Simulation summary

* Sr4Au3Sb (space group I4/mmm), +2% biaxial strain in the (001) plane, other dimensions held: HSE06 calculated band gap 0.00 eV
* LuAuSi (space group P-6m2, hexagonal), +1.5% strain applied along the [0001] axis: HSE06 calculated band gap 0.00 eV
* Ru3Ni2 (space group R-3m, rhombohedral), cell parameters taken from Co3Ni2: r²SCAN calculated band gap 0.00 eV
* ordered Ta0.5Nb0.5Co2 (space group P63mc, hexagonal), FM ordering: PBEsol calculated band gap 0.00 eV
* ordered Sn0.75Ge0.25O2 (space group Immm, orthorhombic), -2.4% (001) biaxial strain: MN15-L calculated band gap 2.93 eV
* ZnGa2Se4 (space group Fd-3m, cubic): HSE06 calculated band gap 1.36 eV [experiment: ZnGa2Se4 (phase not stated): band gap 2.2 eV (298 K, approximate; structure uncertain)]
* CaK2Se2 (space group P-3m1, trigonal): HSE06 calculated band gap 2.93 eV
* MnTaMoIr (space group F-43m): PBEsol calculated band gap 0.00 eV
* Be2HgZn2Se5 (space group R3m, rhombohedral), +0.75% strain applied along the [11-20] axis: PBEsol calculated band gap 0.60 eV
* ordered Hg0.75Zn0.25Te (space group Pc, monoclinic): PBEsol+D3(BJ) calculated band gap 0.00 eV
* SrBa2PbTe4 (space group P2/m): HSE06 calculated band gap 2.63 eV
* PbCaSn2O6 (space group P4/mmm, tetragonal): evGW0@r2SCAN calculated band gap 3.65 eV
* Nb3Ru2Mo3 (space group Immm, orthorhombic): mBEEF calculated band gap 0.00 eV
* SnPd4In (space group Cmmm): HSEsol calculated band gap 0.00 eV
* Hf2NbMn3 (space group R-3m, rhombohedral): optB86b-vdW calculated band gap 0.00 eV
* C2H8ClN5O (space group P-1, triclinic): rVV10 calculated band gap 4.18 eV